DFT results

When the (110) surface plane of Co7SnSi16 (space group Fm-3m, #225) (spin-paired calculation) is calculated with r²SCAN, the surface energy is 1.46 J/m². When the (-111) surface plane of Ta3Ni7 (space group P-1, #2) (spin-paired calculation) is calculated with r²SCAN, the surface energy is 2.77 J/m².